Computed values

Pd6Ag3Te (P21/m, no. 11) was studied in PBEsol, where its calculated band gap Eg equals 0.00 eV.

carbon oxysulfide (R3m, no. 160) was studied in DD-r²SCANH, where its calculated band gap Eg equals 7.99 eV.

ZnIn2GeN4 (Pc, no. 7) was studied in HSE06, where its calculated band gap Eg equals 1.65 eV.

Within r2SCAN, ReMn2B (Cmcm, no. 63) is found to have a calculated band gap Eg of 0.00 eV.

Within DD-RSH-CAM with spin-orbit coupling, Ag2HgGeSe2S2 (Pc, no. 7) is found to have a calculated band gap Eg of 1.52 eV.

BiSc23Al40O96 (C222) was studied in HSE06, where its calculated band gap Eg equals 4.71 eV.

Within r2SCAN, Heusler Ni2NbGa (Fm-3m, no. 225) is found to have a calculated band gap Eg of 0.00 eV. In experiments on it, the band gap is 0 eV (Heusler, a metal, no gap).

sodium cyanamide (C2/m, no. 12) was studied in HSE06, where its calculated band gap Eg equals 4.66 eV.

Within HSE06, Y24Al7ReO48 (P1, no. 1) is found to have a calculated band gap Eg of 2.43 eV.

ScPt6Sb (P4/mmm, no. 123) was studied in r²SCAN+rVV10, where its calculated band gap Eg equals 0.00 eV.

Sr3Al2P4 (C2/c) was studied in DD-r²SCANH with spin-orbit coupling, where its calculated band gap Eg equals 2.25 eV.

Within HSE06, zinc oxysulfate (P21/m, no. 11) is found to have a calculated band gap Eg of 5.68 eV.

Within HSE06, Mg2CdSe3 (Cc, no. 9) is found to have a calculated band gap Eg of 2.85 eV.

Within HSE06, Ge2Sb2Se5 (P21/m, no. 11) is found to have a calculated band gap Eg of 0.46 eV.

Sr3Al3N5 (P-1, no. 2) was studied in DD-RSH-CAM with spin-orbit coupling, where its calculated band gap Eg equals 3.93 eV.

Within HSE06, MgCd2Te3 (Cc) is found to have a calculated band gap Eg of 2.15 eV.